First-principles data

* IrNi [Pmmn]: AM05 softest optical mode frequency at q = 0 (negative if unstable) 140.6 cm⁻¹